DFT results

At the r²SCAN level, single hydrogen atom at an oxygen vacancy site in a-InGaZnO4 (charge 0, with H bonded to Ga at 1.64 Å, In at 2.07 Å, and 2.49 Å from the nearest O) (remark: a learned potential made the glass) shows a q_Bader(H) of -0.48 e.